RPBE gives Mg on B's site next to N on B's site in h-BN (P63/mmc) (at the measured lattice, charge 0, C1 symmetry, atom: the defect's N, with 3 N as neighbours) a single-atom (Einstein) wavenumber (stiffest axis, with all other atoms held) of 1076 cm-1.